{"formula": "Eu2SF2", "sg": "P-3m1, trigonal", "xc": "r2SCAN+rVV10", "mass per unit volume [g/cm³]": 6.33, "decomposition energy (negative if stable) [meV/atom]": 20, "atomisation energy per atom [eV per atom]": 5.39}
{"formula": "Pd3Cu4", "sg": "R-3m, rhombohedral", "xc": "DFT (r2SCAN)", "incompressibility [GPa]": 158}
{"formula": "Ni3SnP6", "sg": "Pmma, orthorhombic", "xc": "DFT (r2SCAN)", "ΔH_f [eV per atom]": -0.25}
{"formula": "Cs2ThBr6", "sg": "Fm-3m", "xc": "hybrid DFT (HSE06)", "calculated minimum vertical gap between the valence and conduction bands [eV]": 5.25, "calculated band gap with SOC [eV]": 5.09}
{"formula": "HfSeS", "sg": "R3m, rhombohedral", "xc": "DFT (r2SCAN)", "mass per unit volume [g/cm³]": 6.27, "decomposition energy (negative if stable) [meV/atom]": 5}
{"formula": "CsNiO2", "sg": "C2/c, monoclinic", "xc": "DFT (r2SCAN)", "cell volume per atom [Å³/atom]": 21.9}
{"formula": "NaRhIrSb2", "sg": "P4/nmm, tetragonal", "xc": "DFT (r2SCAN)", "mass per unit volume [g/cm³]": 8.09, "decomposition energy (negative if stable) [meV/atom]": 94, "atomisation energy per atom [eV per atom]": 4.10, "N(E_F) [per eV per atom]": 0.34}
{"formula": "V2(SO4)3", "sg": "R-3, rhombohedral", "xc": "DFT (r2SCAN)", "calculated minimum vertical gap between the valence and conduction bands [eV]": 0.73}
{"formula": "ScPdGe", "sg": "P-62m", "xc": "DFT (r2SCAN)", "mass per unit volume [g/cm³]": 7.25, "decomposition energy (negative if stable) [meV/atom]": -59, "atomisation energy per atom [eV per atom]": 4.98, "N(E_F) [per eV per atom]": 0.59}
{"formula": "MnVF4", "sg": "Cmmm, orthorhombic", "xc": "r2SCAN+U", "cell volume per atom [Å³/atom]": 12.8}
{"formula": "Ce2Mg8As7", "sg": "R-3m, rhombohedral", "xc": "DFT (r2SCAN)", "mass per unit volume [g/cm³]": 4.29, "decomposition energy (negative if stable) [meV/atom]": 9, "atomisation energy per atom [eV per atom]": 3.44, "N(E_F) [per eV per atom]": 0.11}
{"formula": "cubic perovskite AgMgF3", "sg": "Pm-3m, cubic", "xc": "r2SCAN+rVV10", "calculated energy band gap [eV]": 2.64}